a polar o-phase (Pca21) HfO2 (001) film with 8 layers of metal ions and vacuum on both sides (polar along c, both faces bare and identified by their as-cleaved polarity) was studied in r2SCAN on r2SCAN+rVV10 geometries (remark: not checked against measurements), where its energy of the crystal that it was cut from relative to the bulk monoclinic (P21/c) phase equals 61.7 meV per cation.